Simulation summary

substitutional N on the O site in amorphous In-Zn-O (In:Zn = 1:1), O site, original bond lengths Zn–O 1.96 Å, In–O 2.09 Å, In–O 2.14 Å, Zn–O 2.22 Å
functional: HISS
remark: a learned potential made the glass; not checked against measurements, and a related check on crystals missed; a single hole may be bound too weakly; one site in one model
transition level below conduction band (0/-1): 0.48 eV
transition level above valence band (0/-1): 2.47 eV